formula & space group & theory & remark & mixing energy relative to W$_{3}$Co$_{2}$Al$_{3}$ and W$_{3}$Ni$_{2}$Al$_{3}$ in the P$\bar{6}$2m structure [meV per atom] \\
\hline
W3CoNiAl3 & P-62c & HSE06 & doubtful: it includes the strain energy of another functional's geometry & 10.34 \\